Simulation summary

compound; symmetry; case; theory; result
AgAuI₂; P-4m2, no. 115; -; HSE06; calculated band gap 1.51 eV
PrPd₂Si₂; I4/mmm, no. 139; (103) facet; r2SCAN; WF 3.88 eV
SnPH₂I; Immm, no. 71; -; optB86b-vdW; magnetization M 0.00 μB/atom
Ba₂ZrTiO₆; P4mm, no. 99; -; r2SCAN; magnetization M 0.00 μB/atom